Calculated properties

Crystal  Case  Functional  Remark  ⁷¹Ga C_Q [MHz]  Electric field gradient asymmetry parameter
amorphous Ga-Zn oxide (Ga:Zn = 5:1)  Ga atom (with a share of the trapped electrons; neighbours O at 1.87, 1.98 and 2.02 Å; nearest metal Ga at 2.55 Å; 1.49 Å from the defect) at an O vacancy (charge 0; the missing O was bonded to 3 Ga; nearest metals Ga at 1.5 Å, Ga at 1.7 Å, Ga at 2.9 Å, Ga at 3.0 Å and Zn at 3.5 Å)  r2SCAN meta-GGA  such values missed their lab check; a learned potential made the glass  -24.2  0.67
amorphous Ga-Zn-O with Ga:Zn = 1:1  Ga atom (with a share of the trapped electrons; neighbours O at 1.87, 1.93 and 1.95 Å; nearest metal Ga at 2.49 Å; 1.63 Å from the defect) at an O vacancy (charge 0; the missing O was bonded to 2 Ga and 2 Zn; nearest metals Ga at 1.2 Å, Ga at 1.6 Å, Zn at 2.4 Å, Zn at 2.4 Å and Zn at 3.4 Å)  r2SCAN meta-GGA  such values missed their lab check; a learned potential made the glass  -18.3  0.44